Calculated properties

crystal & symmetry & system & method & result \\
\hline
Sc$_{2}$InGaO$_{6}$ & #146 & - & DFT-PBE & electron effective mass 0.39 m_0 \\
Zr$_{4}$Al$_{2}$CN & #164 & (0001) plane strained biaxially by +1.2% & DFT-PBEsol & DOS near E$_{F}$ (about ±0.2 eV) 0.351 states/eV per atom; ΔE vs. the undeformed cell 3.647 meV per atom; average in-plane stress (σ$_{xx}$ + σ$_{yy}$)/2 (tensile > 0) 3.131 GPa \\
zinc-blende Si$_{0.5}$Ge$_{0.5}$ & - & - & DFT-r2SCAN & mean atomic volume 21.5 Å3/atom \\
ordered Sn$_{0.25}$Si$_{0.75}$O$_{2}$ & #156 & - & DFT (LDA) & lattice parameter along the a axis 5.411 Å; c lattice constant 9.104 Å; mass per unit volume 2.381 g/cm^3; average nearest-neighbor distance 1.626 Å \\